Calculated properties

| crystal | symmetry | case | method | remark | result | experimental value |
|---|---|---|---|---|---|---|
| Sc2AlN3 | No. 12 | - | DFT (r2SCAN) | without LO-TO splitting | ω_max(Γ) 765 cm⁻¹ | - |
| WMo8 | I4/mmm | +3.6% biaxial strain in the (100) plane | EAM (force field) | without LO-TO splitting | ω_max(Γ) 233 cm⁻¹ | - |
| FeCo2Pt6Ni3 | C2/m | - | DFT (r2SCAN) | - | crystallographic density D_x 15.71 g/cm3; mean NN distance 2.637 Å; lattice parameter along the a axis 9.070 Å; length of lattice vector b 5.436 Å; c-axis length 6.527 Å; conventional unit-cell parameter β 93.18 degrees | - |
| CaAl2Si2-type BaMg2As2 | - | - | DFT-PBEsol | - | cell volume per atom 26.5 Å³/atom | - |
| Fe5SiAs | No. 123 | -1% biaxial strain in the (001) plane | DFT-PBEsol | - | lattice parameter along the a axis 3.667 Å; c-axis length 6.175 Å; crystallographic density D_x 7.645 g/cm3; mean NN distance 2.383 Å; minimum first-shell distance around Si 2.429 Å; largest Si–ligand distance in the first coordination shell 2.593 Å | - |
| Y2ZnAl | No. 38 | - | SCAN | - | density of electronic states g(E) within roughly 0.2 eV on either side of the Fermi level 0.941 states/eV per atom; avg. Fermi velocity v_F 2.816 10⁵ m/s | - |
| Sr2CaPbTe4 | No. 10 | +0.5% uniaxial strain along [001] | RS-DDH | - | calculated E_g^dir 2.933 eV | - |
| VSi | P213 | - | DFT (LDA) | - | cell volume per atom 12.7 Å³/atom | - |
| TaSi2C3 | No. 119 | - | optB88-vdW | - | calculated bandgap 0.00 eV | - |
| Ga3AlN3As | No. 6 | - | vdW-DF-cx | - | density of electronic states g(E) within roughly 0.2 eV on either side of the Fermi level 0.051 states/eV per atom | - |
| Lu4S3O4 | No. 38 | - | DFT (r2SCAN) | - | cell volume per atom 15.9 Å³/atom | - |
| Ga5PAsSb3 | R3m | +0.8% biaxial strain in the (10-10) plane | PET-OMAD-S (machine-learned potential) | - | cell volume per atom 25.8 Å³/atom | - |
| KGaGeSe4 | No. 82 | - | DFT-PBEsol | - | E_f -0.62 eV per atom | - |
| Sr3InO | No. 221 | - | DFT (r2SCAN) | - | cell volume per atom 28.1 Å³/atom | - |
| Cs2Li3I5 | No. 12 | at 6 GPa | WC | - | calculated bandgap 3.31 eV | - |
| vanadium(II) selenide | No. 194 | -2.4% biaxial strain in the (0001) plane | TPSS | not the ground state | density of electronic states g(E) within roughly 0.2 eV on either side of the Fermi level 0.698 states/eV per atom; avg. Fermi velocity v_F 2.483 10⁵ m/s; spin polarization P close to the Fermi level 44.14 %; largest atomic spin magnetic moment 2.358 Bohr magnetons | - |
| dicesium pentafluoroaluminate | No. 123 | - | hybrid DFT (HSE06) | - | calculated E_g^dir 7.811 eV | - |
| Al6TeSe5 | No. 12 | - | DFT (r2SCAN) | - | average bond length from Te to its 6 closest atoms 2.841 Å; average bond length from Se to its 6 closest atoms 2.746 Å | - |
| TlPSSe2 | No. 71 | - | DFT (r2SCAN) | - | lowest zone-center optical phonon frequency (negative if imaginary) 14.99 cm⁻¹ | - |
| Cs3OI | No. 221 | - | MACE-MPA-0 (machine-learned potential) | - | E_f -1.29 eV per atom | - |
| MgHgSeTe | R3m | - | DFT-PBEsol | - | cell volume per atom 30.4 Å³/atom | - |
| ZnAl2Se4 | I-42m | - | DFT (r2SCAN) | - | crystallographic density D_x 4.306 g/cm3; mean NN distance 2.415 Å; lattice parameter along the a axis 5.448 Å; c-axis length 11.31 Å; d_min(Zn–any atom) 2.457 Å | ZnAl2Se4 (I-4): density 4.3 g/cm³ |
| Nb10FeRe | I4/mmm | - | TM | - | total magnetic moment per atom 0.04 μB/atom | - |
| AlIn3Te4 | Pm-3m | - | MVS | doubtful | density of electronic states g(E) within roughly 0.2 eV on either side of the Fermi level 0.377 states/eV per atom | - |
| Al3AsSb2 | No. 115 | on the lattice of Ga3AsSb2 | r²SCANh | - | calculated E_g^dir 1.586 eV | - |
| Ga5BP6 | No. 25 | - | PET-OMAD-S+D3(BJ) (machine-learned potential) | - | cell volume per atom 17.9 Å³/atom | - |
| ScRhCu4 | No. 216 | - | SCAN | - | cell volume per atom 13.1 Å³/atom | - |
| Co4Al3Ge | No. 123 | -2% biaxial strain in the (001) plane | MACE-MPA-0 (machine-learned potential) | - | lowest zone-center optical phonon frequency (negative if imaginary) 112.7 cm⁻¹ | - |
| AlZr3 | No. 187 | - | DFT-PBEsol | - | density of electronic states g(E) within roughly 0.2 eV on either side of the Fermi level 1.162 states/eV per atom; avg. Fermi velocity v_F 2.807 10⁵ m/s; orientationally averaged unscreened plasma frequency 3.982 eV; Drude plasma frequency for light polarized in the basal plane 4.082 eV; unscreened plasma frequency along c 3.773 eV; direction-averaged ρλ 11.97 10⁻¹⁶ Ω m² | - |
| Hf4ZrS6Se4 | No. 156 | - | HSE06+D3(BJ) | doubtful: it includes the strain energy of another functional's geometry | E_f -1.73 eV per atom | - |
| HfScIn | No. 129 | - | DFT (r2SCAN) | without LO-TO splitting | ω_max(Γ) 202 cm⁻¹ | - |
| ZnCd4S2Se3 | No. 44 | - | DFT-PBEsol | - | E_f -0.61 eV per atom | - |